DFT results

Within transition-state theory on r2SCAN on r2SCAN+rVV10 geometries, one NH3 molecule in H-free amorphous silicon oxycarbide with 9 at.% C (Si42C10O64 model) (remark: not checked against measurements; the glass is a bond-switching model; may hold only below about 10^-3 Pa; for the intact gas, which may also react with the glass; uncertain by an order of magnitude or more; a real film may be far more permeable; in some cells a lower path may be missing) is found to have a log10 of the permeability in mol/(m s Pa) (dilute gas, 25 °C, median over 5 cells) of -24.8.
One Ar atom in ordinary-density a-SiO2 constructed with a bond-switching algorithm was studied in transition-state theory on r2SCAN on r2SCAN+rVV10 geometries (remark: the same calculation in r2SCAN+rVV10 missed its lab check on average over such films; the glass is a bond-switching model; uncertain by an order of magnitude or more; this model of silica is too open, and so too permeable), where its log10 of the permeability in mol/(m s Pa) (dilute gas, 25 °C, median over 5 cells) equals -34.4, its log10 of the permeability in mol/(m s Pa) (dilute gas, 200 °C, median over 5 cells) equals -26.9, its log10 of the permeability in mol/(m s Pa) (dilute gas, 400 °C, median over 5 cells) equals -23.1 and its log10 of the permeability in mol/(m s Pa) (dilute gas, 900 °C, median over 5 cells) equals -19.3.
One NO molecule in hydrogenated a-SiC containing 42 atom % H (Si40C44H60 supercell) (at one cell's bottleneck, centred 1.61 Å from the nearest atom of the undisturbed glass, closest contact N to H 1.92 Å) was studied in transition-state theory on r2SCAN+rVV10 (remark: not checked against measurements; the glass is a bond-switching model; the search can miss sites where the gas takes an electron or reacts; for the intact gas, which may also react with the glass; uncertain by an order of magnitude or more; a real film may be far more permeable), where its log10 of the permeability in mol/(m s Pa) (that cell's, dilute gas, 25 °C) equals -29.0, its log10 of the permeability in mol/(m s Pa) (that cell's, dilute gas, 200 °C) equals -24.1 and its log10 of the permeability in mol/(m s Pa) (that cell's, dilute gas, 400 °C) equals -21.5.
Within transition-state theory on r2SCAN+rVV10, one He atom in Si3N4 in non-crystalline form (at one cell's bottleneck, in a ring of 4 Si and 4 N atoms, centred 1.85 Å from the nearest atom of the undisturbed glass, closest contact He to N 2.02 Å) (remark: not checked against measurements; a learned potential made the glass; uncertain by an order of magnitude or more; a real film may be far more permeable) is found to have a log10 of the permeability in mol/(m s Pa) (that cell's, dilute gas, 25 °C) of -57.0, a log10 of the permeability in mol/(m s Pa) (that cell's, dilute gas, 200 °C) of -41.0, a log10 of the permeability in mol/(m s Pa) (that cell's, dilute gas, 400 °C) of -32.9 and a log10 of the permeability in mol/(m s Pa) (that cell's, dilute gas, 900 °C) of -24.7.
Within transition-state theory on r2SCAN+rVV10, one HF molecule in 7 at.% F-doped silica glass (SiOF) modeled as Si36F8O68 (at one cell's bottleneck, in a ring of 8 Si and 8 O atoms, centred 2.23 Å from the nearest atom of the undisturbed glass, closest contact H to O 1.76 Å) (remark: not checked against measurements; the glass is a bond-switching model; uncertain by an order of magnitude or more; a real film may be far more permeable) is found to have a log10 of the permeability in mol/(m s Pa) (that cell's, dilute gas, 200 °C) of -14.0, a log10 of the permeability in mol/(m s Pa) (that cell's, dilute gas, 400 °C) of -14.2 and a log10 of the permeability in mol/(m s Pa) (that cell's, dilute gas, 900 °C) of -14.3.
One Ar atom in Si27C18O45H54 model of porous organosilicate glass (SiCOH) with two methyls for every three silicon atoms was studied in transition-state theory on r2SCAN+rVV10 (remark: not checked against measurements; the glass is a bond-switching model; may be far too high, as there is hardly a barrier; uncertain by an order of magnitude or more; a real film may be far more permeable; in some cells the top is approximate, as no saddle converged), where its log10 of the permeability in mol/(m s Pa) (dilute gas, 25 °C, median over 5 cells) equals -11.3, its log10 of the permeability in mol/(m s Pa) (dilute gas, 200 °C, median over 5 cells) equals -11.7 and its log10 of the permeability in mol/(m s Pa) (dilute gas, 400 °C, median over 5 cells) equals -12.0.
Within transition-state theory on rev-vdW-DF2 on r2SCAN+rVV10 geometries, one CO2 molecule in organosilicate glass (SiCOH) with CH2 as a quarter of its bridges (modelled as Si32C16O48H32) (remark: not checked against measurements; the glass is a bond-switching model; uncertain by an order of magnitude or more; a real film may be far more permeable; in some cells a lower path may be missing) is found to have a log10 of the permeability in mol/(m s Pa) (dilute gas, 200 °C, median over 5 cells) of -21.8 and a log10 of the permeability in mol/(m s Pa) (dilute gas, 400 °C, median over 5 cells) of -19.8.
Within transition-state theory on r2SCAN+rVV10, one Ar atom in amorphous SiBCN (hydrogen content 8 at.%, cell composition Si28B24N54C8H10) (remark: not checked against measurements; the glass is a bond-switching model; uncertain by an order of magnitude or more; a real film may be far more permeable) is found to have a log10 of the permeability in mol/(m s Pa) (dilute gas, 200 °C, median over 5 cells) of -30.6 and a log10 of the permeability in mol/(m s Pa) (dilute gas, 400 °C, median over 5 cells) of -25.7.
Within transition-state theory on PBE0-D3(BJ) on r2SCAN+rVV10 geometries, one CO molecule in a-SiCN:H with 21 at.% H (modeled as Si46N32C26H28) (remark: not checked against measurements; the glass is a bond-switching model; for the intact gas, which may also react with the glass; may be too low, as a cell with no path isn't counted; uncertain by an order of magnitude or more; a real film may be far more permeable; in some cells the gas reacts beyond the saddle) is found to have a log10 of the permeability in mol/(m s Pa) (dilute gas, 25 °C, median over 3 cells) of -38.0, a log10 of the permeability in mol/(m s Pa) (dilute gas, 200 °C, median over 3 cells) of -29.9 and a log10 of the permeability in mol/(m s Pa) (dilute gas, 400 °C, median over 3 cells) of -25.7.
One H2O molecule in Ta2O5 in non-crystalline form was studied in transition-state theory on PBE0-D3(BJ) on r2SCAN+rVV10 geometries (remark: not checked against measurements; a learned potential made the glass; may hold only below about 10^-4 Pa; for the intact gas, which may also react with the glass; uncertain by an order of magnitude or more; a real film may be far more permeable; in some cells a lower path may be missing, or the top is approximate, as no saddle converged, or the gas reacts beyond the saddle, or one of the path's saddles is unconfirmed, so the barrier may be too low), where its log10 of the permeability in mol/(m s Pa) (dilute gas, 25 °C, median over 5 cells) equals -33.4.
One NO molecule in phosphosilicate glass with one P to eight Si (modelled as Si32P4O74) was studied in transition-state theory on PBE0-D3(BJ) on r2SCAN+rVV10 geometries (remark: not checked against measurements; the glass is a bond-switching model; the search can miss sites where the gas takes an electron or reacts; uncertain by an order of magnitude or more; a real film may be far more permeable), where its log10 of the permeability in mol/(m s Pa) (dilute gas, 25 °C, median over 5 cells) equals -28.4, its log10 of the permeability in mol/(m s Pa) (dilute gas, 200 °C, median over 5 cells) equals -23.8, its log10 of the permeability in mol/(m s Pa) (dilute gas, 400 °C, median over 5 cells) equals -21.3 and its log10 of the permeability in mol/(m s Pa) (dilute gas, 900 °C, median over 5 cells) equals -18.8.
One Ne atom in a-SiCN:H with 39 at.% H (modeled as Si36N22C28H54) (at one cell's bottleneck, centred 1.96 Å from the nearest atom of the undisturbed glass, closest contact Ne to H 2.19 Å) was studied in transition-state theory on r2SCAN+rVV10 (remark: not checked against measurements; the glass is a bond-switching model; uncertain by an order of magnitude or more; a real film may be far more permeable), where its log10 of the permeability in mol/(m s Pa) (that cell's, dilute gas, 25 °C) equals -15.6, its log10 of the permeability in mol/(m s Pa) (that cell's, dilute gas, 200 °C) equals -14.8 and its log10 of the permeability in mol/(m s Pa) (that cell's, dilute gas, 400 °C) equals -14.4.
One H2 molecule in a-SiO_x with x = 1.5 (simulation cell: Si44O66) was studied in transition-state theory on r2SCAN on r2SCAN+rVV10 geometries (remark: not checked against measurements; the glass is a bond-switching model; uncertain by an order of magnitude or more; a real film may be far more permeable), where its log10 of the permeability in mol/(m s Pa) (dilute gas, 25 °C, median over 5 cells) equals -20.9, its log10 of the permeability in mol/(m s Pa) (dilute gas, 200 °C, median over 5 cells) equals -17.9, its log10 of the permeability in mol/(m s Pa) (dilute gas, 400 °C, median over 5 cells) equals -16.4 and its log10 of the permeability in mol/(m s Pa) (dilute gas, 900 °C, median over 5 cells) equals -14.7.
Within transition-state theory on rev-vdW-DF2 on r2SCAN+rVV10 geometries, one triplet O2 molecule in low-k organosilicate glass (SiCOH) with a 1:1 CH3:Si ratio (Si22C22O33H66 supercell) (remark: not checked against measurements; the glass is a bond-switching model; the search can miss sites where the gas takes an electron or reacts; uncertain by an order of magnitude or more; a real film may be far more permeable; in some cells a lower path may be missing, or what the saddle joins is unconfirmed, or the barrier is only a lower bound for its path, or the top is approximate, as no saddle converged, or the gas only turns or shifts at the saddle, or one of the path's saddles is unconfirmed, so the barrier may be too low) is found to have a log10 of the permeability in mol/(m s Pa) (dilute gas, 25 °C, median over 5 cells) of -18.1, a log10 of the permeability in mol/(m s Pa) (dilute gas, 200 °C, median over 5 cells) of -16.7 and a log10 of the permeability in mol/(m s Pa) (dilute gas, 400 °C, median over 5 cells) of -15.9.
One NO molecule in amorphous Si44N62H26 (a model of SiN:H at 20 at.% H concentration) was studied in transition-state theory on PBE0-D3(BJ) on r2SCAN+rVV10 geometries (remark: not checked against measurements; the glass is a bond-switching model; the search can miss sites where the gas takes an electron or reacts; for the intact gas, which may also react with the glass; uncertain by an order of magnitude or more; a real film may be far more permeable; in some cells the gas is partly an ion, which semilocal DFT favours, or the gas reacts beyond the saddle, or some of the gas's spin passes to the glass), where its log10 of the permeability in mol/(m s Pa) (dilute gas, 25 °C, median over 5 cells) equals -50.5, its log10 of the permeability in mol/(m s Pa) (dilute gas, 200 °C, median over 5 cells) equals -37.8 and its log10 of the permeability in mol/(m s Pa) (dilute gas, 400 °C, median over 5 cells) equals -31.3.
Within transition-state theory on r2SCAN+rVV10, one NH3 molecule in amorphous hydrogenated silicon with 10 at.% hydrogen content (simulated as H12Si108) (at one cell's bottleneck, in a ring of 12 Si atoms, centred 2.25 Å from the nearest atom of the undisturbed glass, closest contact H to H 1.79 Å) (remark: not checked against measurements; a learned potential made the glass; bonds of the glass change; may hold only below about 10^-5 Pa; for the intact gas, which may also react with the glass; another electronic state may be lower; a lower path may be missing; uncertain by an order of magnitude or more; a real film may be far more permeable) is found to have a log10 of the permeability in mol/(m s Pa) (that cell's, dilute gas, 25 °C) of -61.3.